DFT results

wurtzite cadmium selenide in P6_3mc, hexagonal by DFT (LDA) => computed Eg 0.33 eV [experimental value: band gap 1.74 eV (300 K)]
BaGeCO in P3m1, trigonal, on the lattice of PbGeCO by DFT-r2SCAN => computed Eg 0.00 eV
PtSi4 in P4/nbm, -4.5% uniaxial strain along [100] by DFT-PBE => computed Eg 0.00 eV
W2Se3Te in P3m1, +1% biaxial strain in the (0001) plane, other dimensions held by DFT (LDA) => computed Eg 0.76 eV